According to HSE, a film with its surfaces parallel to the (110) planes of Sc₅GeS₄ (about 12 Å thick ({210} on the underlying cubic axes), with In for the outermost Sc) has a calculated E_g of 0.00 eV.

At the r²SCAN level, Sc2In2Al2GaN7 [Cm] shows a mean atomic volume of 10.7 Å3/atom.

At the r2SCAN+D3(BJ) level, GaAlS₃ [Cmc2₁] shows a ΔE_f of -1.11 eV/atom.

According to GGA-PBEsol, the (100) surface of Ba4As2O [I4mm] (5.1 Å film) has a conduction band minimum below the vacuum level of 1.43 eV.